Calculated properties

Al4SbAsBi2 (I-4), on the lattice of Ga4SbAsBi2 | r2SCAN | mean distance to the nearest neighbour 2.571 Å | mean distance from the Al site to its 4 nearest neighbours 2.654 Å
Ga4P3Sb (I-42m), on the lattice of In4P3Sb | r2SCAN | mean distance to the nearest neighbour 2.592 Å | mean distance from the Ga site to its 4 nearest neighbours 2.629 Å
CrIrTe (Cmcm), +3.6% shear strain between [010] and [001] | r²SCAN+D3(BJ) | mean distance to the nearest neighbour 2.480 Å | shortest distance from Te to its first shell of neighbours 2.624 Å | longest distance from Te to its first shell of neighbours 2.757 Å
ZnBiI (Cmcm), +1.6% [001] uniaxial strain, lateral dimensions fixed | r²SCAN+D3(BJ) | mean distance to the nearest neighbour 2.693 Å | shortest distance from Zn to its first shell of neighbours 2.690 Å | longest distance from Zn to its first shell of neighbours 2.698 Å
Sn3O4 (P21/c), +3.6% biaxial strain in the (100) plane, other dimensions held | r²SCAN+rVV10 | mean distance to the nearest neighbour 2.079 Å | shortest distance from O to its first shell of neighbours 2.055 Å | longest distance from O to its first shell of neighbours 2.136 Å
RuPt (P4/mmm), [100], [001] shear strain component = +2.25% | r2SCAN | mean distance to the nearest neighbour 2.712 Å | shortest distance from Pt to its first shell of neighbours 2.712 Å | longest distance from Pt to its first shell of neighbours 2.756 Å
Ag3 Dy1 Ga2 (P6/mmm, no. 191), at the lattice parameters of DyCu₃Ga₂ | PBEsol | mean distance to the nearest neighbour 2.574 Å | mean distance from the Ag site to its 8 nearest neighbours 2.543 Å
Cd4HgSSe4 (R3m), +1.6% biaxial strain in the (0001) plane, other dimensions held | HSE06 | mean distance to the nearest neighbour 2.655 Å | shortest distance from Cd to its first shell of neighbours 2.572 Å | longest distance from Cd to its first shell of neighbours 2.683 Å
AuFeI<sub>4</sub> (I-4), cell parameters taken from AgFeI<sub>4</sub> | r2SCAN | mean distance to the nearest neighbour 2.603 Å | mean distance from the Au site to its 4 nearest neighbours 2.787 Å
Sn<sub>2</sub>Si<sub>3</sub>Ge<sub>5</sub> (R3m), [0001], [1-100] shear strain component = +1.5% | r2SCAN | mean distance to the nearest neighbour 2.442 Å | shortest distance from Ge to its first shell of neighbours 2.386 Å | longest distance from Ge to its first shell of neighbours 2.650 Å
Cd2SnO4 (Pbam), +2.25% uniaxial strain along [001], other dimensions held | r2SCAN | mean distance to the nearest neighbour 2.137 Å | shortest distance from O to its first shell of neighbours 2.051 Å | longest distance from O to its first shell of neighbours 2.462 Å
Pd5Co (P4/mmm), on the lattice of Rh5Co | PBEsol | mean distance to the nearest neighbour 2.588 Å | mean distance from the Pd site to its 12 nearest neighbours 2.658 Å